Computed values

According to r2SCAN on r2SCAN+rVV10 geometries, a surface Mo atom (bonded to 10 Mo, and to Cl of the adsorbate; level with the adsorbate-free surface's top heavy atom; one of 6 alike) beside reacted InCl3 (split into In (on Mo) and 3 × Cl (on Mo)) on bare Mo(110) (coverage 0.89 per nm²) (remark: other products may be lower) has a Bader charge on Mo in the ground state of 0.12 e, a Bader charge on core-ionised Mo, counting the hole's positive charge of -0.30 e and a max–min spread in initial-state Mo 3d5/2 chemical shifts among like atoms of 0.09 eV.